Simulation summary

an optimally tuned hybrid with spin-orbit coupling predicts that rhombohedral Ca$_{3}$Al$_{2}$As$_{2}$Se$_{2}$ in #166 has a calculated band gap of 1.54 eV.

GW (G₀W₀@r2SCAN) gives monoclinic AcSe$_{2}$ in #14 (start: r²SCAN) a calculated band gap of 1.37 eV.

r2SCANh predicts that monoclinic Cu$_{7}$Al$_{2}$O$_{10}$ in #12 has a calculated band gap of 1.79 eV.

evGW0 predicts that orthorhombic ScSbS$_{3}$ in #62 has a calculated band gap of 2.53 eV.

r2SCAN+rVV10 predicts that orthorhombic Pb$_{2}$LaCl$_{2}$F$_{5}$ in #63 has a calculated band gap of 4.47 eV.

r2SCAN+rVV10 predicts that GaS in C2/c has a calculated band gap of 1.54 eV. When GaS (P63/mmc) is measured, the band gap is 2.5 eV.

r2SCAN+rVV10 gives Cs2CaZnCl6 in Fm-3m a calculated band gap of 4.79 eV.

hybrid DFT (HSE06) gives cubic BiAs$_{3}$O$_{6}$ in #212 a calculated band gap of 4.50 eV.

r2SCAN+D4 predicts that trigonal Ge$_{3}$I$_{4}$Br$_{2}$ in #164 has a calculated band gap of 1.73 eV.

hybrid DFT (HSE06) predicts that Cs2S8O25 in P1 has a calculated band gap of 6.48 eV.

r2SCAN+rVV10 predicts that CaLa2AlBr3 in P4/mmm has a calculated band gap of 0.00 eV.

DFT (r2SCAN) predicts that cubic Ag$_{2}$AuAl in #216 has a calculated band gap of 0.00 eV.